Simulation summary

PBE0@PBE predicts that a slab model of the (100) surface of tin dioxide (thickness ≈ 7 Å, S substituted for the outermost O) has a calculated E_gap of 1.77 eV.